{"compound": "Tl2Te3O7", "space_group": "P-1, No. 2", "method": "G0W0@r2SCAN, before the exciton", "computed band gap by G0W0, before the exciton [eV]": 4.36}
{"compound": "ordered Hg0.25Zn0.75Te", "space_group": "Pmn21, No. 31", "method": "G0W0@r2SCAN, before the exciton", "computed band gap by G0W0, before the exciton [eV]": 1.81}
{"compound": "Al2BaSb2O7", "space_group": "R32, No. 155", "method": "G0W0@r2SCAN, before the exciton", "computed band gap by G0W0, before the exciton [eV]": 5.70}
{"compound": "W2HfO8", "space_group": "C2/c, No. 15", "method": "G0W0@r2SCAN, before the exciton", "computed band gap by G0W0, before the exciton [eV]": 5.69}